DFT results

LaNiSn2 in Cmcm, No. 63, after r2SCAN structural relaxation, unit cell with a < c < b by PBEsol + Boltzmann transport with a constant mean free path (remark: the same calculation in r2SCAN missed its lab check) -> ordinary weak-field Hall coefficient at 295 K (negative if electron-like) (field along a) 6.81 ×10⁻¹⁰ m³/C, ordinary weak-field Hall coefficient at 295 K (negative if electron-like) (field along b) 1.73 ×10⁻¹⁰ m³/C, ordinary weak-field Hall coefficient at 295 K (negative if electron-like) (field along c) 0.293 ×10⁻¹⁰ m³/C, ordinary weak-field Hall coefficient at 295 K (negative if electron-like) (averaged over directions) 2.94 ×10⁻¹⁰ m³/C
LaAu in Pnma, No. 62, relaxed using the r2SCAN functional, b the shortest axis and a the longest by PBEsol + Boltzmann transport with a constant mean free path (remark: the same calculation in r2SCAN missed its lab check; a component's sign depends on the scattering that is assumed) -> ordinary weak-field Hall coefficient at 295 K (negative if electron-like) (field along a) 1.41 ×10⁻¹⁰ m³/C, ordinary weak-field Hall coefficient at 295 K (negative if electron-like) (field along b) -1.03 ×10⁻¹⁰ m³/C, ordinary weak-field Hall coefficient at 295 K (negative if electron-like) (field along c) -5.03 ×10⁻¹⁰ m³/C, ordinary weak-field Hall coefficient at 295 K (negative if electron-like) (averaged over directions) -1.55 ×10⁻¹⁰ m³/C
YRuB2 in Pnma, r2SCAN structure, axes b < a < c by LAK + Boltzmann transport with a constant relaxation time (remark: the same calculation in r2SCAN missed its lab check on Hall coefficients for a constant mean free path) -> ordinary weak-field Hall coefficient at 295 K (negative if electron-like) (field along a) 5.45 ×10⁻¹⁰ m³/C, ordinary weak-field Hall coefficient at 295 K (negative if electron-like) (field along b) 7.19 ×10⁻¹⁰ m³/C, ordinary weak-field Hall coefficient at 295 K (negative if electron-like) (field along c) 6.04 ×10⁻¹⁰ m³/C, ordinary weak-field Hall coefficient at 295 K (negative if electron-like) (averaged over directions) 6.23 ×10⁻¹⁰ m³/C
Lu2Cu2In in P4/mbm, No. 127, r2SCAN-optimized geometry by PBEsol + Boltzmann transport with a constant mean free path (remark: the same calculation in r2SCAN missed its lab check; so anisotropic that a polycrystal's value can lie far from the mean) -> ordinary weak-field Hall coefficient at 295 K (negative if electron-like) (field along a) 1.24 ×10⁻¹⁰ m³/C, ordinary weak-field Hall coefficient at 295 K (negative if electron-like) (field along c) 1.13 ×10⁻¹⁰ m³/C, ordinary weak-field Hall coefficient at 295 K (negative if electron-like) (averaged over directions) 1.20 ×10⁻¹⁰ m³/C
CaBe2Ge2-type YIr2Si2, r2SCAN-optimized geometry by r2SCAN + Boltzmann transport with a constant relaxation time (remark: this method missed its lab check on Hall coefficients for a constant mean free path; so anisotropic that a polycrystal's value can lie far from the mean) -> ordinary weak-field Hall coefficient at 295 K (negative if electron-like) (field along a) 5.57 ×10⁻¹⁰ m³/C, ordinary weak-field Hall coefficient at 295 K (negative if electron-like) (field along c) -1.17 ×10⁻¹⁰ m³/C, ordinary weak-field Hall coefficient at 295 K (negative if electron-like) (averaged over directions) 3.32 ×10⁻¹⁰ m³/C
TaNi2Te2 in Pnma, r2SCAN structure, axes b < a < c by LAK + Boltzmann transport with a constant relaxation time (remark: the same calculation in r2SCAN missed its lab check on Hall coefficients for a constant mean free path; without dispersion, so weakly bound layers or chains may lie too far apart; the mean Hall coefficient's sign depends on the scattering that is assumed; so anisotropic that a polycrystal's value can lie far from the mean; numerically unsure, as it hardly conducts in one direction) -> ordinary weak-field Hall coefficient at 295 K (negative if electron-like) (field along a) 1.32 ×10⁻¹⁰ m³/C, ordinary weak-field Hall coefficient at 295 K (negative if electron-like) (field along b) -5.21 ×10⁻¹⁰ m³/C, ordinary weak-field Hall coefficient at 295 K (negative if electron-like) (field along c) 6.97 ×10⁻¹⁰ m³/C, ordinary weak-field Hall coefficient at 295 K (negative if electron-like) (averaged over directions) 1.03 ×10⁻¹⁰ m³/C
Pd5As in C2/m, No. 12, r2SCAN-relaxed structure, a < b < c by r2SCAN + spin-orbit coupling + Boltzmann transport with a constant mean free path (remark: the same calculation in r2SCAN missed its lab check) -> ordinary weak-field Hall coefficient at 295 K (negative if electron-like) (averaged over directions) -0.640 ×10⁻¹⁰ m³/C
BiReO4 in Cmcm, No. 63, after r2SCAN structural relaxation, unit cell with a < c < b by LAK + Boltzmann transport with a constant relaxation time (remark: the same calculation in r2SCAN missed its lab check on Hall coefficients for a constant mean free path; the mean Hall coefficient's sign depends on the scattering that is assumed; so anisotropic that a polycrystal's value can lie far from the mean; numerically unsure, as it hardly conducts in one direction) -> ordinary weak-field Hall coefficient at 295 K (negative if electron-like) (field along a) 1.98 ×10⁻¹⁰ m³/C, ordinary weak-field Hall coefficient at 295 K (negative if electron-like) (field along b) 0.293 ×10⁻¹⁰ m³/C, ordinary weak-field Hall coefficient at 295 K (negative if electron-like) (field along c) -0.612 ×10⁻¹⁰ m³/C, ordinary weak-field Hall coefficient at 295 K (negative if electron-like) (averaged over directions) 0.553 ×10⁻¹⁰ m³/C
NbRuP in Pnma, No. 62, r2SCAN cell and atomic positions, with c > a > b by r2SCAN + spin-orbit coupling + Boltzmann transport with a constant relaxation time (remark: the same calculation in r2SCAN missed its lab check on Hall coefficients for a constant mean free path; so anisotropic that a polycrystal's value can lie far from the mean) -> ordinary weak-field Hall coefficient at 295 K (negative if electron-like) (field along a) 1.54 ×10⁻¹⁰ m³/C, ordinary weak-field Hall coefficient at 295 K (negative if electron-like) (field along b) -12.0 ×10⁻¹⁰ m³/C, ordinary weak-field Hall coefficient at 295 K (negative if electron-like) (field along c) -13.1 ×10⁻¹⁰ m³/C, ordinary weak-field Hall coefficient at 295 K (negative if electron-like) (averaged over directions) -7.84 ×10⁻¹⁰ m³/C
Zr4NiP in P4/mcc, No. 124, r2SCAN-optimized geometry by HSE06 + Boltzmann transport with a constant relaxation time (remark: the same calculation in r2SCAN missed its lab check on Hall coefficients for a constant mean free path) -> ordinary weak-field Hall coefficient at 295 K (negative if electron-like) (field along a) 1.64 ×10⁻¹⁰ m³/C, ordinary weak-field Hall coefficient at 295 K (negative if electron-like) (field along c) -3.31 ×10⁻¹⁰ m³/C, ordinary weak-field Hall coefficient at 295 K (negative if electron-like) (averaged over directions) -0.009 ×10⁻¹⁰ m³/C
parkerite-type Pd3Bi2Se2, r2SCAN-relaxed structure, c < b < a by HSE06 + Boltzmann transport with a constant mean free path (remark: the same calculation in r2SCAN missed its lab check; the mean Hall coefficient's sign depends on the scattering that is assumed) -> ordinary weak-field Hall coefficient at 295 K (negative if electron-like) (averaged over directions) 0.148 ×10⁻¹⁰ m³/C
Zr2Ni7 in C2/m, r2SCAN structure, axes a < c < b by r2SCAN + spin-orbit coupling + Boltzmann transport with a constant mean free path (remark: the same calculation in r2SCAN missed its lab check) -> ordinary weak-field Hall coefficient at 295 K (negative if electron-like) (averaged over directions) 1.18 ×10⁻¹⁰ m³/C
Li2PtSb in F-43m, No. 216, r2SCAN-optimized geometry by r2SCAN + Boltzmann transport with a constant mean free path (remark: this method missed its lab check) -> ordinary weak-field Hall coefficient at 295 K (negative if electron-like) 2.54 ×10⁻¹⁰ m³/C
ScCoB4 in Pbam, No. 55, r2SCAN-optimized geometry with lattice parameters c < a < b by LAK + Boltzmann transport with a constant relaxation time (remark: the same calculation in r2SCAN missed its lab check on Hall coefficients for a constant mean free path; the mean Hall coefficient's sign depends on the scattering that is assumed) -> ordinary weak-field Hall coefficient at 295 K (negative if electron-like) (field along a) 2.27 ×10⁻¹⁰ m³/C, ordinary weak-field Hall coefficient at 295 K (negative if electron-like) (field along b) 6.25 ×10⁻¹⁰ m³/C, ordinary weak-field Hall coefficient at 295 K (negative if electron-like) (field along c) -4.17 ×10⁻¹⁰ m³/C, ordinary weak-field Hall coefficient at 295 K (negative if electron-like) (averaged over directions) 1.45 ×10⁻¹⁰ m³/C
Lu3Pd4 in R-3, No. 148, r2SCAN-optimized geometry by r2SCAN + Boltzmann transport with a constant mean free path (remark: this method missed its lab check; the mean Hall coefficient's sign depends on the scattering that is assumed; the bands' parts of the mean Hall coefficient nearly cancel, so unequal scattering could change even its sign) -> ordinary weak-field Hall coefficient at 295 K (negative if electron-like) (field along a) 2.24 ×10⁻¹⁰ m³/C, ordinary weak-field Hall coefficient at 295 K (negative if electron-like) (field along c) 0.691 ×10⁻¹⁰ m³/C, ordinary weak-field Hall coefficient at 295 K (negative if electron-like) (averaged over directions) 1.73 ×10⁻¹⁰ m³/C
La5Ru3Al2 in I213, No. 199, r2SCAN-optimized geometry by HSE06 + Boltzmann transport with a constant mean free path (remark: the same calculation in r2SCAN missed its lab check) -> ordinary weak-field Hall coefficient at 295 K (negative if electron-like) 3.72 ×10⁻¹⁰ m³/C
Ti2Cd in I4/mmm by r2SCAN + Boltzmann transport with electron-phonon scattering (remark: this method missed its lab check on Hall coefficients for a constant mean free path) -> ordinary weak-field Hall coefficient at 295 K (negative if electron-like) (field along a) 11.3 ×10⁻¹⁰ m³/C, ordinary weak-field Hall coefficient at 295 K (negative if electron-like) (field along c) 2.30 ×10⁻¹⁰ m³/C, ordinary weak-field Hall coefficient at 295 K (negative if electron-like) (averaged over directions) 8.30 ×10⁻¹⁰ m³/C, phonon-limited Hall mobility at 295 K (from the means over directions) 24 cm²/(V s)
Ni2ZrSn in Fm-3m, No. 225, r2SCAN-optimized geometry by r2SCAN + spin-orbit coupling + Boltzmann transport with a constant relaxation time (remark: the same calculation in r2SCAN missed its lab check on Hall coefficients for a constant mean free path) -> ordinary weak-field Hall coefficient at 295 K (negative if electron-like) 1.84 ×10⁻¹⁰ m³/C
TaPt3 in P21/m, No. 11, r2SCAN-relaxed structure, a < b < c by HSE06 + Boltzmann transport with a constant mean free path (remark: the same calculation in r2SCAN missed its lab check; a component's sign depends on the scattering that is assumed; so anisotropic that a polycrystal's value can lie far from the mean) -> ordinary weak-field Hall coefficient at 295 K (negative if electron-like) (averaged over directions) -5.73 ×10⁻¹⁰ m³/C
Ti5Al2C3 MAX phase, r2SCAN-optimized geometry by LAK + Boltzmann transport with a constant mean free path (remark: the same calculation in r2SCAN missed its lab check; so anisotropic that a polycrystal's value can lie far from the mean) -> ordinary weak-field Hall coefficient at 295 K (negative if electron-like) (field along a) -3.42 ×10⁻¹⁰ m³/C, ordinary weak-field Hall coefficient at 295 K (negative if electron-like) (field along c) 2.63 ×10⁻¹⁰ m³/C, ordinary weak-field Hall coefficient at 295 K (negative if electron-like) (averaged over directions) -1.40 ×10⁻¹⁰ m³/C
La2TeI2 in R-3m, No. 166, r2SCAN-optimized geometry by LAK + Boltzmann transport with a constant relaxation time (remark: the same calculation in r2SCAN missed its lab check on Hall coefficients for a constant mean free path; without dispersion, so weakly bound layers or chains may lie too far apart; the mean Hall coefficient's sign depends on the scattering that is assumed; so anisotropic that a polycrystal's value can lie far from the mean; numerically unsure, as it hardly conducts in one direction) -> ordinary weak-field Hall coefficient at 295 K (negative if electron-like) (field along a) 7.29 ×10⁻¹⁰ m³/C, ordinary weak-field Hall coefficient at 295 K (negative if electron-like) (field along c) -0.274 ×10⁻¹⁰ m³/C, ordinary weak-field Hall coefficient at 295 K (negative if electron-like) (averaged over directions) 4.77 ×10⁻¹⁰ m³/C
Rh2Ga9 in Pc, r2SCAN structure, axes b < a < c by HSE06 + Boltzmann transport with a constant relaxation time (remark: the same calculation in r2SCAN missed its lab check on Hall coefficients for a constant mean free path) -> ordinary weak-field Hall coefficient at 295 K (negative if electron-like) (averaged over directions) -1.68 ×10⁻¹⁰ m³/C
MoSi2-type Zr2Pd in I4/mmm, r2SCAN structure by r2SCAN + Boltzmann transport with a constant mean free path (remark: this method missed its lab check) -> ordinary weak-field Hall coefficient at 295 K (negative if electron-like) (field along a) 2.41 ×10⁻¹⁰ m³/C, ordinary weak-field Hall coefficient at 295 K (negative if electron-like) (field along c) -0.725 ×10⁻¹⁰ m³/C, ordinary weak-field Hall coefficient at 295 K (negative if electron-like) (averaged over directions) 1.37 ×10⁻¹⁰ m³/C
Li (lithium) in Im-3m, No. 229, r2SCAN-optimized geometry by PBEsol + Boltzmann transport with a constant mean free path (remark: the same calculation in r2SCAN missed its lab check) -> ordinary weak-field Hall coefficient at 295 K (negative if electron-like) -1.31 ×10⁻¹⁰ m³/C